DFT results

Calculations on the reaction Ru(dmbd)(CO)3 → Ru(dmbd)(CO)2* + CO* (Ru(dmbd)(CO)3 = tricarbonyl(2,3-dimethylbutadiene)ruthenium) at a full inhibitor layer of acetic acid (bound by AcOH → C2H3O2* + ½ H2; 6.7 per nm²) on clean copper (111) surface (in-plane cell area 1.48 nm²) with r²SCAN+rVV10 (remark: not checked against measurements; a higher saddle may lie on the way; a surface atom is drawn up, over an unknown barrier; from a constrained structure, not a true saddle) yield a TS energy relative to separated reactants of 1.87 eV and an E_a from the adsorbed state of 2.31 eV.